Si (Fd-3m), Mo on Si's site at the perfect 60° dislocation, Burgers vector 1/2⟨110⟩, line along ⟨110⟩, glide plane (111), core structure: glide set, with a 5/7 ring and its core atoms paired along the line, one defect per 15.4 Å of line
functional: r2SCAN meta-GGA
distance between molybdenum and its closest atom in the bulk, charge 0: 2.45 angstrom
Löwdin atomic charge on Mo in the bulk (q = 0): 0.42 e
Hirshfeld μ(Mo), bulk site, charge state 0: 1.62 μB
relaxation volume Ω_rel in the bulk for charge state 0: 5.9 Å3

an extra Mo atom in amorphous SiO2 of ordinary density, built by bond switching, charge +3, mean over cells' lowest sites
functional: r2SCAN meta-GGA
remark: this method missed its lab check; the glass is a bond-switching model
minimum interatomic distance to Mo: 2.05 angstrom

added Mo atom in a-GeS2, charge +3 e, most stable site in each amorphous cell, cell-averaged
functional: r2SCAN meta-GGA
remark: this method missed its lab check; a learned potential made the glass; the guest binds to a flaw of the glass in some cells
minimum interatomic distance to Mo: 2.26 angstrom

added Mo atom in a-Na2Si2O5, charge 0 e, most stable site in each amorphous cell, cell-averaged
functional: r2SCAN meta-GGA
remark: this method missed its lab check; a learned potential made the glass
minimum interatomic distance to Mo: 1.88 angstrom